Calculated properties

At the DFT (r2SCAN) level, Ti8GeSb2 (space group C2/m) shows an average partial charge on titanium by Bader partitioning of 0.59 e, an average partial charge on germanium by Bader partitioning of -1.61 e and an average partial charge on antimony by Bader partitioning of -1.57 e.
At the r2SCAN+U level, crednerite (CuMnO2) shows an average partial charge on copper by Bader partitioning of 0.62 e, an average partial charge on manganese by Bader partitioning of 1.81 e and an average partial charge on oxygen by Bader partitioning of -1.21 e.
According to DFT (r2SCAN), Zr6AgAl (space group I4/mmm, tetragonal) has an average partial charge on zirconium by Bader partitioning of 0.37 e, an average partial charge on silver by Bader partitioning of -1.28 e and an average partial charge on aluminum by Bader partitioning of -0.91 e.
At the DFT (r2SCAN) level, Ti8C4N3 (space group C2/m, monoclinic) shows an average partial charge on titanium by Bader partitioning of 1.65 e, an average partial charge on carbon by Bader partitioning of -1.95 e and an average partial charge on nitrogen by Bader partitioning of -1.81 e.
At the DFT (r2SCAN) level, SrAg3In3 (space group Pmmn) shows an average partial charge on strontium by Bader partitioning of 1.42 e, an average partial charge on silver by Bader partitioning of -0.56 e and an average partial charge on indium by Bader partitioning of 0.09 e.
According to r2SCAN+rVV10, PdInBi (space group Cmcm, orthorhombic) has an average partial charge on palladium by Bader partitioning of -0.61 e, an average partial charge on indium by Bader partitioning of 0.55 e and an average partial charge on bismuth by Bader partitioning of 0.06 e.
At the DFT (r2SCAN) level, AgAl2O(BO3)2 (space group C2, monoclinic) shows an average partial charge on silver by Bader partitioning of 1.11 e, an average partial charge on aluminum by Bader partitioning of 2.58 e, an average partial charge on boron by Bader partitioning of 2.43 e and an average partial charge on oxygen by Bader partitioning of -1.59 e.
At the DFT (r2SCAN) level, Ce2Hf2O5S2 (space group I4/mmm, tetragonal) shows an average partial charge on cerium by Bader partitioning of 2.01 e, an average partial charge on hafnium by Bader partitioning of 2.68 e, an average partial charge on oxygen by Bader partitioning of -1.36 e and an average partial charge on sulfur by Bader partitioning of -1.28 e.
According to r2SCAN+rVV10, tetragonal LaBiOS2 has an average partial charge on lanthanum by Bader partitioning of 2.08 e, an average partial charge on bismuth by Bader partitioning of 1.33 e, an average partial charge on oxygen by Bader partitioning of -1.33 e and an average partial charge on sulfur by Bader partitioning of -1.04 e.
At the r2SCAN+U+rVV10 level, Cs2LiNiCl6 (space group P-3m1, trigonal) shows an average partial charge on cesium by Bader partitioning of 0.87 e, an average partial charge on lithium by Bader partitioning of 0.90 e, an average partial charge on nickel by Bader partitioning of 1.16 e and an average partial charge on chlorine by Bader partitioning of -0.64 e.
At the DFT (r2SCAN) level, Ba4Au9In13 (space group P-6m2) shows an average partial charge on barium by Bader partitioning of 1.30 e, an average partial charge on gold by Bader partitioning of -1.10 e and an average partial charge on indium by Bader partitioning of 0.36 e.
At the DFT (r2SCAN) level, Pt2CuAg (space group R-3m, rhombohedral) shows an average partial charge on platinum by Bader partitioning of -0.29 e, an average partial charge on copper by Bader partitioning of 0.37 e and an average partial charge on silver by Bader partitioning of 0.20 e.
According to r2SCAN+U, double perovskite Ba2MnWO6 has an average partial charge on barium by Bader partitioning of 1.60 e, an average partial charge on manganese by Bader partitioning of 1.56 e, an average partial charge on tungsten by Bader partitioning of 3.16 e and an average partial charge on oxygen by Bader partitioning of -1.32 e.
According to DFT (r2SCAN), CaInGaSn (space group Pmmm, orthorhombic) has an average partial charge on calcium by Bader partitioning of 1.31 e, an average partial charge on indium by Bader partitioning of -0.20 e, an average partial charge on gallium by Bader partitioning of -0.45 e and an average partial charge on tin by Bader partitioning of -0.66 e.
According to r2SCAN+rVV10, Ba9La2S12 (space group C2/m) has an average partial charge on barium by Bader partitioning of 1.46 e, an average partial charge on lanthanum by Bader partitioning of 1.94 e and an average partial charge on sulfur by Bader partitioning of -1.42 e.
At the DFT (r2SCAN) level, HoNi2Si2 (space group I4/mmm, tetragonal) shows an average partial charge on holmium by Bader partitioning of 1.65 e, an average partial charge on nickel by Bader partitioning of -0.61 e and an average partial charge on silicon by Bader partitioning of -0.21 e.
At the DFT (r2SCAN) level, TaRh2Pt (space group P4/mmm) shows an average partial charge on tantalum by Bader partitioning of 1.69 e, an average partial charge on rhodium by Bader partitioning of -0.41 e and an average partial charge on platinum by Bader partitioning of -0.86 e.
According to r2SCAN+rVV10, SrZrSb2 (space group R3m, rhombohedral) has an average partial charge on strontium by Bader partitioning of 1.37 e, an average partial charge on zirconium by Bader partitioning of 1.60 e and an average partial charge on antimony by Bader partitioning of -1.48 e.
At the DFT (r2SCAN) level, FeNiAs (space group Pm, monoclinic) shows an average partial charge on iron by Bader partitioning of 0.67 e, an average partial charge on nickel by Bader partitioning of -0.04 e and an average partial charge on arsenic by Bader partitioning of -0.63 e.
At the DFT (r2SCAN) level, VPd14Al (space group P4/mmm, tetragonal) shows an average partial charge on vanadium by Bader partitioning of 1.31 e, an average partial charge on palladium by Bader partitioning of -0.23 e and an average partial charge on aluminum by Bader partitioning of 1.87 e.
According to DFT (r2SCAN), Ni8Sn (space group I4/mmm) has an average partial charge on nickel by Bader partitioning of -0.07 e and an average partial charge on tin by Bader partitioning of 0.58 e.
At the r2SCAN+rVV10 level, CsCdCmSe3 (space group Cmcm, orthorhombic) shows an average partial charge on cesium by Bader partitioning of 0.81 e, an average partial charge on cadmium by Bader partitioning of 0.66 e, an average Bader charge of Cm of 1.77 e and an average partial charge on selenium by Bader partitioning of -1.08 e.
At the DFT (r2SCAN) level, CaRuSn (space group P4/nmm, tetragonal) shows an average partial charge on calcium by Bader partitioning of 1.37 e, an average partial charge on ruthenium by Bader partitioning of -0.88 e and an average partial charge on tin by Bader partitioning of -0.49 e.
According to DFT (r2SCAN), CaMgPt4 (space group F-43m, cubic) has an average partial charge on calcium by Bader partitioning of 1.42 e, an average partial charge on magnesium by Bader partitioning of 1.62 e and an average partial charge on platinum by Bader partitioning of -0.76 e.
According to DFT (r2SCAN), Rh5GeSi2 (space group Pbam, orthorhombic) has an average partial charge on rhodium by Bader partitioning of -0.52 e, an average partial charge on germanium by Bader partitioning of 0.55 e and an average partial charge on silicon by Bader partitioning of 1.02 e.
At the DFT (r2SCAN) level, YIrIn4 (space group Cmcm, orthorhombic) shows an average partial charge on yttrium by Bader partitioning of 1.67 e, an average partial charge on iridium by Bader partitioning of -1.64 e and an average partial charge on indium by Bader partitioning of -0.01 e.
At the DFT (r2SCAN) level, Ru2FeSn (space group Fm-3m) shows an average partial charge on ruthenium by Bader partitioning of -0.62 e, an average partial charge on iron by Bader partitioning of 0.65 e and an average partial charge on tin by Bader partitioning of 0.60 e.
According to DFT (r2SCAN), Ti2VZnN (space group P4/mmm, tetragonal) has an average partial charge on titanium by Bader partitioning of 1.29 e, an average partial charge on vanadium by Bader partitioning of 0.78 e, an average partial charge on zinc by Bader partitioning of -1.33 e and an average partial charge on nitrogen by Bader partitioning of -2.03 e.
At the DFT (r2SCAN) level, SrAg2Al (space group P63/mmc, hexagonal) shows an average partial charge on strontium by Bader partitioning of 1.41 e, an average partial charge on silver by Bader partitioning of -1.10 e and an average partial charge on aluminum by Bader partitioning of 0.79 e.
At the DFT (r2SCAN) level, Cs2CdH4 (space group Pnma, orthorhombic) shows an average partial charge on cesium by Bader partitioning of 0.80 e, an average partial charge on cadmium by Bader partitioning of 0.50 e and an average partial charge on hydrogen by Bader partitioning of -0.53 e.
At the DFT (r2SCAN) level, Y3RuSi3 (space group Pnma, orthorhombic) shows an average partial charge on yttrium by Bader partitioning of 1.57 e, an average partial charge on ruthenium by Bader partitioning of -1.23 e and an average partial charge on silicon by Bader partitioning of -1.16 e.
At the DFT (r2SCAN) level, La2NiAu3Ge4 (space group P-4m2, tetragonal) shows an average partial charge on lanthanum by Bader partitioning of 1.63 e, an average partial charge on nickel by Bader partitioning of -0.25 e, an average partial charge on gold by Bader partitioning of -1.00 e and an average partial charge on germanium by Bader partitioning of -0.01 e.